Simulation summary

Co7Fe4Pt3 (space group P4mm); EAM (force field) (remark: doubtful: it relaxed to a cell whose proportions differ from the given one's by over 8%); shear modulus (Hill average): 66.81 GPa; Young's modulus (Hill average): 181.9 GPa; elastic constant C11: 267.5 GPa; elastic constant C12: 204.1 GPa; elastic constant C13: 200.4 GPa; elastic constant C33: 231.0 GPa
CdCu2GeSSe3 (space group P1); HSEsol; computed widest gap near the Fermi level: 1.083 eV; computed gap between filled and empty levels: 1.083 eV
Fe8MgTa3 (space group Cm); DFT (r2SCAN); density of states within about 0.4 eV of the Fermi level: 0.655 states/eV per atom; spin polarisation near the Fermi level: 9.25 %; largest spin moment on one atom: 2.452 μB
marcasite-type N2Ru; r²SCAN+SOC; computed band gap: 0.00 eV
Sc6Sn2O (space group P-3m1), (0001) surface, 10.2 Å film; DFT-PBEsol; work function: 3.83 eV
Ni3W (space group I4/mmm); DFT (r2SCAN); density of states within about 0.4 eV of the Fermi level: 0.644 states/eV per atom
MoSeTe (space group P63mc); hybrid DFT (HSE06); computed widest gap near the Fermi level: 1.157 eV; computed gap between filled and empty levels: 1.157 eV
F6InTiTl (010) surface (space group Cm), 6.0 Å film; HISS; ionization energy: 6.71 eV
CrFe2V (space group F-43m), Mo at the Cr position (Mo_Cr), 1 in 8; DFT (r2SCAN) (remark: doubtful); density of states within about 0.4 eV of the Fermi level: 0.904 states/eV per atom; spin polarisation near the Fermi level: 44.71 %; net spin moment of the cell: 27.73 μB; largest spin moment on one atom: 2.218 μB
Pt8In (space group I4/mmm); MACE-MPA-0 (machine-learned potential); volume: 16.1 Å³/atom
AsF6HK2 (space group P1), neutral F vacancy (VF) (site 2 of 6), 30-atom cell; DFT (r2SCAN); net spin moment of the cell: 1 μB; largest spin moment on one atom: 0.202 μB
Br2OY2 (space group C2/m), sheet, 2 layers; DFT (LDA); work function: 4.50 eV
NiCu2Al2 (space group Cm); r²SCAN+rVV10; volume: 12.1 Å³/atom
O2V(R); PBEsol+DMFT; largest lasting moment of a d shell in the paramagnet: 0.646 μB; largest instantaneous moment of a d shell: 1.574 μB
Ti2CuAl3 (space group P63/mmc); hybrid DFT (HSE06); density of states within about 0.4 eV of the Fermi level: 0.361 states/eV per atom; spin polarisation near the Fermi level: -34.03 %; largest spin moment on one atom: 0.819 μB
Hf2TiCu4Si4 (space group C2/m), neutral Ti-on-Cu antisite, 33-atom cell, from the pure elements; r²SCAN+SOC (remark: doubtful: it includes the strain energy of another functional's geometry); formation energy: 0.65 eV
T′-CuLa2O4, Sc at the Cu position (ScCu), 1 in 5; hybrid DFT (HSE06) (remark: doubtful: it includes the strain energy of another functional's geometry); substitution energy: -6.04 eV
α-O2Te (100) surface, 7.3 Å film; DFT-PBEsol; computed band gap: 2.90 eV; vs experiment: bulk O2Te (α, P41212): optical gap = 3.75 eV
Ca2PdCuAl4 (space group Amm2), (010) surface, 4.2 Å film; hybrid DFT (HSE06); computed band gap: 0.00 eV
Co7Ga3 (space group C2/m), (010) surface, 8.1 Å film; DFT (r2SCAN); work function: 4.87 eV
BHf4In2N (space group P-3m1), Zn at the In position (ZnIn), 1 in 8; DFT (r2SCAN); lattice constant a: 3.337 Å; lattice constant c: 14.67 Å; mean distance from the doped site to its 12 nearest neighbours: 3.202 Å; change in volume per atom: -0.851 %
As4BeSi2Zn (space group I-4); DFT-PBEsol; computed band gap: 1.01 eV
WMoS3Se, sheet; DFT (LDA); computed widest gap near the Fermi level: 1.571 eV; computed gap between filled and empty levels: 1.571 eV
S5Se3TaW3 (space group Pm), neutral W vacancy (VW) (next to 2 S and 4 Se), 24-atom cell, from the pure elements; DFT (LDA) (remark: doubtful: it includes the strain energy of another functional's geometry); formation energy: 4.32 eV